DFT results

Compound, Symmetry, Method, net magnetic moment μ [μ_B/atom]
UPt2GaSi, P4/nmm, PBEsol, 0.00
TcOF2, I4/mcm, r²SCAN+rVV10, 0.00
molybdenum ditelluride, P6̄m2, r²SCAN+D4, 0.00
W₆Co₆As, R3̄m, r2SCAN, 0.00